Simulation summary

amorphous 4:2:3 indium-gallium-zinc oxide, Ga atom (bonded to 5 O; 2.98 Å from the defect) at an O vacancy holding two H (charge 0; as two H on metals; the missing O was bonded to 3 In; nearest metals In at 2.0 Å, In at 2.2 Å, In at 2.3 Å, Ga at 3.0 Å and Zn at 3.1 Å) | HSE06 on r2SCAN geometries (remark: such values missed their lab check; a learned potential made the glass) | ⁷¹Ga QCC (C_Q) 14.5 MHz
amorphous ternary oxide containing indium and gallium in a mole ratio of 1 to 5, Ga atom (bonded to 4 O at 1.80 to 1.88 Å) (the higher in coupling of 2 such), defect-free, melt-quenched sample 1 | LAK on r2SCAN geometries (remark: such values missed their lab check; a learned potential made the glass) | ⁷¹Ga QCC (C_Q) -16.0 MHz
InGaZnO₄ (amorphous), Ga atom (bonded to 4 O; to 5 O without the defect; 2.70 Å from the defect) at an O vacancy holding two H (charge +2; as one H on metal and a hydroxyl; the missing O was bonded to 1 Ga and 3 Zn; nearest metals Zn at 1.8 Å, Zn at 1.9 Å, Zn at 2.7 Å, Ga at 3.1 Å and In at 3.4 Å) | HSE06 on r2SCAN geometries (remark: such values missed their lab check; a learned potential made the glass) | ⁷¹Ga QCC (C_Q) -20.0 MHz
Ga₂O₃ (amorphous), Ga atom (bonded to 4 O; 2.54 Å from the defect) at interstitial H (charge -1; as H on metal; nearest metals Ga at 1.6 Å, Ga at 2.5 Å, Ga at 2.6 Å, Ga at 2.8 Å and Ga at 3.7 Å) | HSE06 on r2SCAN geometries (remark: such values missed their lab check; a learned potential made the glass; usually not the lowest form at this charge; includes a lasting rearrangement of the glass) | ⁷¹Ga QCC (C_Q) 20.9 MHz
amorphous 1:1:4 indium-gallium-zinc oxide, Ga atom (with a share of the trapped electrons; neighbours O at 1.88, 1.90 and 1.92 Å; nearest metal In at 2.58 Å; 1.55 Å from the defect) at an O vacancy holding one H (charge -1; as H on metal; the missing O was bonded to 1 In and 3 Zn; nearest metals Ga at 1.5 Å, In at 1.8 Å, Zn at 2.5 Å, Zn at 2.6 Å and Zn at 3.3 Å) | LAK on r2SCAN geometries (remark: such values missed their lab check; a learned potential made the glass; metals trap two of the electrons, and in HSE06 such forms are almost never as stable as charge +1) | ⁷¹Ga QCC (C_Q) -23.8 MHz | electric-field-gradient (EFG) asymmetry η 0.66
amorphous ternary oxide containing indium and gallium in a mole ratio of 1 to 2, Ga atom (bonded to 4 O; to 5 O without the defect; 2.16 Å from the defect) at an O vacancy holding one H (charge +1; as H on metal; the missing O was bonded to 4 Ga; nearest metals Ga at 1.8 Å, Ga at 2.0 Å, Ga at 2.2 Å, Ga at 2.2 Å and Ga at 3.3 Å) | HSE06 on r2SCAN geometries (remark: such values missed their lab check; a learned potential made the glass) | ⁷¹Ga QCC (C_Q) 18.6 MHz
amorphous 1:3:2 indium-gallium-zinc oxide, Ga atom (bonded to 4 O at 1.81 to 1.86 Å), defect-free, melt-quenched sample 4 | r2SCAN with semicore states (remark: such values missed their lab check; a learned potential made the glass) | ⁷¹Ga QCC (C_Q) 17.6 MHz
amorphous 2:1:1 indium-gallium-zinc oxide, Ga atom (neighbours O at 1.91, 1.95, 1.98 and 2.02 Å; H at 1.67 Å; nearest metal Ga at 2.89 Å; 1.67 Å from the defect) at an O vacancy holding one H (charge +1; as H on metal; the missing O was bonded to 2 Ga and 1 Zn; nearest metals Ga at 1.9 Å, Zn at 1.9 Å, Ga at 2.4 Å, Ga at 2.4 Å and Ga at 3.4 Å) | HSE06 on r2SCAN geometries (remark: such values missed their lab check; a learned potential made the glass) | ⁷¹Ga QCC (C_Q) 6.3 MHz | electric-field-gradient (EFG) asymmetry η 0.71
amorphous In-Ga-Zn oxide (In:Ga:Zn = 2:2:1), Ga atom (bonded to 5 O; 3.38 Å from the defect) at interstitial H (charge -1; as a hydroxyl; nearest metals Ga at 2.4 Å, In at 2.6 Å, In at 2.7 Å, In at 3.2 Å and In at 3.2 Å) | LAK on r2SCAN geometries (remark: such values missed their lab check; a learned potential made the glass; metals trap two of the electrons, and in HSE06 such forms are almost never as stable as charge +1; includes a lasting rearrangement of the glass) | ⁷¹Ga QCC (C_Q) -11.8 MHz
amorphous In-Ga-Zn oxide (In:Ga:Zn = 3:1:2), Ga atom (bonded to 5 O at 1.86 to 2.05 Å), defect-free, quenched sample 5 | LAK on r2SCAN geometries (remark: such values missed their lab check; a learned potential made the glass) | ⁷¹Ga QCC (C_Q) -18.7 MHz
amorphous In-Ga-Zn oxide (In:Ga:Zn = 3:1:1), Ga atom (bonded to 4 O; to 5 O without the defect; 2.75 Å from the defect) at interstitial H (charge -1; as H on metal; nearest metals In at 1.9 Å, In at 1.9 Å, Ga at 2.7 Å, Zn at 3.0 Å and Zn at 3.0 Å) | r2SCAN (remark: such values missed their lab check; a learned potential made the glass; usually not the lowest form at this charge; includes a lasting rearrangement of the glass) | ⁷¹Ga QCC (C_Q) 22.0 MHz | electric-field-gradient (EFG) asymmetry η 0.83
amorphous 1:4:1 indium-gallium-zinc oxide, Ga atom (bonded to 5 O at 1.87 to 2.11 Å), defect-free, melt-quenched sample 2 | r2SCAN with semicore states (remark: such values missed their lab check; a learned potential made the glass) | ⁷¹Ga QCC (C_Q) -15.7 MHz
amorphous 1:1:2 indium-gallium-zinc oxide, Ga atom (bonded to 4 O at 1.86 to 1.94 Å), defect-free, melt-quenched sample 3 | LAK on r2SCAN geometries (remark: such values missed their lab check; a learned potential made the glass) | ⁷¹Ga QCC (C_Q) -15.6 MHz
amorphous In-Ga oxide (In:Ga = 2:1), Ga atom (bonded to 4 O; 3.51 Å from the defect) at an O vacancy (charge +2; the missing O was bonded to 3 In and 1 Ga; nearest metals In at 2.1 Å, Ga at 2.1 Å, In at 2.4 Å, In at 2.7 Å and Ga at 3.1 Å) | r2SCAN (remark: such values missed their lab check; a learned potential made the glass) | ⁷¹Ga QCC (C_Q) 23.8 MHz | electric-field-gradient (EFG) asymmetry η 0.28
amorphous ternary oxide containing gallium and zinc in a mole ratio of 1 to 2, Ga atom (bonded to 4 O at 1.81 to 1.99 Å), defect-free, melt-quenched sample 2 | r2SCAN with semicore states (remark: such values missed their lab check; a learned potential made the glass) | ⁷¹Ga QCC (C_Q) 29.9 MHz
amorphous ternary oxide containing gallium and zinc in a mole ratio of 2 to 1, Ga atom (bonded to 4 O; 3.58 Å from the defect) at interstitial H (charge -1; as H on metal; nearest metals Ga at 1.7 Å, Ga at 1.8 Å, Ga at 3.2 Å, Ga at 3.3 Å and Ga at 3.6 Å) | LAK on r2SCAN geometries (remark: such values missed their lab check; a learned potential made the glass; usually not the lowest form at this charge; includes a lasting rearrangement of the glass; the sign means little, as η is near 1) | ⁷¹Ga QCC (C_Q) 11.7 MHz
amorphous ternary oxide containing indium and gallium in a mole ratio of 1 to 1, Ga atom (bonded to 4 O at 1.86 to 1.90 Å), defect-free, melt-quenched sample 2 | LAK on r2SCAN geometries (remark: such values missed their lab check; a learned potential made the glass) | ⁷¹Ga QCC (C_Q) -10.1 MHz
amorphous In-Ga-Zn oxide (In:Ga:Zn = 2:1:2), Ga atom (bonded to 4 O; 2.97 Å from the defect) at interstitial H (charge +1; as a hydroxyl; nearest metals Zn at 2.4 Å, Zn at 2.5 Å, In at 2.8 Å, Ga at 3.0 Å and In at 3.1 Å) | LAK on r2SCAN geometries (remark: such values missed their lab check; a learned potential made the glass) | ⁷¹Ga QCC (C_Q) -10.5 MHz
amorphous In-Ga-Zn oxide (In:Ga:Zn = 5:1:6), Ga atom (bonded to 5 O; 2.70 Å from the defect) at interstitial H (charge +1; as a hydroxyl; nearest metals Zn at 2.6 Å, Ga at 2.7 Å, Zn at 2.8 Å, Zn at 2.8 Å and In at 2.9 Å) | r2SCAN (remark: such values missed their lab check; a learned potential made the glass) | ⁷¹Ga QCC (C_Q) 27.4 MHz | electric-field-gradient (EFG) asymmetry η 0.58